DFT results

Crystal & Symmetry & Case & Method & Remark & Result & lab value \\
\hline
Sr2Au2Bi & Cmmm & - & PBEsol & - & cell volume per atom 27.3 Å3/atom & - \\
CdZn₃S₂Te₂ & P3m1, trigonal & - & HSE06 & - & theoretical minimum vertical band gap 1.273 eV & - \\
BaTi2Nb2O6 & P4/mmm & neutral Ti vacancy, 33-atom cell, from the pure elements & PBEsol & - & defect formation enthalpy ΔH_f 4.57 eV & - \\
Cu₂InSn & Pmc2₁, orthorhombic & - & PBEsol & - & cell volume per atom 17.4 Å3/atom & - \\
ZrTiNb₂N₄(11-20) & P3m1, trigonal & 6.0 Å slab & r2SCAN & - & average nearest-neighbour interatomic distance 2.056 Å; film thickness measured between the outermost atomic centers 4.678 Å; shortest interatomic distance 1.942 Å & - \\
RuRh₃Co₂Al₆ & P4/mmm, tetragonal & neutral Rh vacancy (next to 8 Al, 2 Co and 4 Rh), 48-atom host supercell & r2SCAN+rVV10 & - & average DOS within approximately ±0.4 eV of the Fermi level 0.319 states/eV per atom; spin polarisation near the Fermi level 16.72 %; total spin moment m_s of the cell 3.197 Bohr magnetons; maximum local spin moment 0.645 Bohr magnetons & - \\
RbKAuP & Ama2, orthorhombic & As atom occupying a P lattice site, 1/8 substitution & r2SCAN+rVV10 & doubtful: it includes the strain energy of another functional's geometry & substitution energy -0.10 eV & - \\
Cs₂CaZn₂Se₃S & Cm, monoclinic & - & vdW-DF-C09 & - & theoretical E_g 2.17 eV & - \\
Fr2GeAs2 & Ibam & - & PBEsol & - & E_form -0.37 eV per atom & - \\
PtPd₈Sn₂ & - & (001) film, about 12 Å thick, orientation given in the ordered crystal's axes, with gold in place of the outermost palladium & PBEsol & doubtful & average DOS within approximately ±0.2 eV of the Fermi level 0.575 states/eV per atom & - \\
α-cristobalite silica(101) & P4₁2₁2, tetragonal & 4.1 Å slab & GW (G0W0@r2SCAN) & doubtful & theoretical E_g 10.04 eV & bulk SiO2 (hexagonal, P3121): band gap 8.9 eV (direct) \\
MnCo₂Al₄ & R-3m, rhombohedral & neutral Al vacancy (10-fold site), vs. pure elements, 42 atoms/cell & PET-OMat-S (machine-learned potential) & - & defect formation enthalpy ΔH_f 2.72 eV & - \\
TiNi₂Si₂(100) & P4/nmm, tetragonal & 5.4 Å slab & r2SCAN & - & work function Φ 4.36 eV & - \\
PdCd₃ & P6₃/mmc, hexagonal & - & AM05 & - & average DOS within approximately ±0.4 eV of the Fermi level 0.364 states/eV per atom & - \\
Ni₃Te₂Se₄(110) & C2/m, monoclinic & 7.2 Å slab & PBEsol & - & surface energy σ 0.82 J/m^2 & - \\
indium phosphide(100) & P4₂/mnm, tetragonal & 7.2 Å slab & HSE12s & - & theoretical minimum vertical band gap 1.944 eV & bulk InP (sphalerite, F-43m): band gap 1.35 eV (at Γ) \\
K₃InBr₄(100) & I4/mmm, tetragonal & 6.5 Å slab & PBEsol & - & surface energy σ 0.10 J/m^2 & - \\
Nb2IrPdSi2 & Pmc21 & (010) surface, 22.0 Å film & r2SCAN+D3(BJ)-ATM & - & surface energy σ 3.10 J/m^2 & - \\
In₃GaPAs₃(11-20) & P3m1, trigonal & 8.4 Å slab & HISS & - & electron affinity 3.64 eV & - \\
Ba3IrO7 & P4/mbm & - & r2SCAN & - & lattice constant a 7.833 Å; cell length c 5.662 Å; theoretical density 6.847 g/cm3; average nearest-neighbour interatomic distance 2.190 Å; shortest interatomic distance 1.865 Å & - \\
Zr₆RuTe₂ & P-62m, hexagonal & - & PET-OMat-S (machine-learned potential) & - & E_form -0.57 eV per atom & - \\
Sc2Se3 & R-3m & sheet, 3 layers & sX-LDA & - & electron affinity 5.09 eV & - \\
Pb₂FeBiO₆(010) & C2/m, monoclinic & 5.7 Å slab & LDA & not the ground state & ionisation energy 5.23 eV & - \\
CoRh2Te4 & - & (001) film, about 12 Å thick (on the ordered crystal's own axes), with S for the outermost Te & PBEsol & - & average nearest-neighbour interatomic distance 2.394 Å; out-of-plane distance between the outermost atoms 9.964 Å; first-neighbor distance from a substitutional site to the film's host atoms 2.142 Å & - \\
Li₃SbNi₂O₆(010) & C2/m, monoclinic & 4.5 Å slab & HSE06 & - & surface energy σ 1.36 J/m^2 & - \\
potassium hexafluoroiridate(IV) & P-3m1, trigonal & neutral Ir antisite on the K site, 27-atom host supercell & r2SCAN & - & theoretical maximum bandgap in the neighbourhood of the Fermi energy 1.728 eV; theoretical ε(lowest unoccupied) − ε(highest occupied) 0.000 eV & - \\
BiPS & Pnma, orthorhombic & - & HSE06 & - & theoretical E_g 0.00 eV & - \\
BaSr2Cu & R-3m & - & r2SCAN & - & E_form 0.07 eV per atom & - \\
permingeatite (Cu₃SbSe₄) & - & Ta atom occupying a Sb lattice site, 1/4 substitution & vdW-DF3-opt1 & - & average DOS within approximately ±0.4 eV of the Fermi level 0.363 states/eV per atom & - \\
Y2SSeH2 & P-3m1 & neutral S vacancy, 24-atom cell & HSE06 & - & theoretical ε(lowest unoccupied) − ε(highest occupied) 1.238 eV & - \\
Ti₂TaAlC₂ & P-3m1, trigonal & Si atom occupying a C lattice site (next to 3 Ta and 3 Ti), 1/16 substitution & r2SCAN & - & substitution energy 4.20 eV & - \\
Rb2GeCl4Br2 & I4/mmm & Te substituting for Cl, 1 in 16 & PET-OMat-S (machine-learned potential) & - & substitution energy 2.75 eV & - \\